DFT results

r2SCAN run on zirconium(IV) sulfide [P-3m1, No. 164] (remark: doubtful: it includes the strain energy of another functional's geometry) finished: energy relative to the P42/nmc structure = -220.7 meV/atom
PBE+D3(BJ) run on zirconium(IV) selenide [P-3m1, No. 164] finished: energy relative to the P42/nmc structure = -241.7 meV/atom
PET-MAD-S 1.6 (machine-learned potential) run on hafnium disulphide [Pa-3, No. 205] finished: energy relative to the P42/nmc structure = -29.90 meV/atom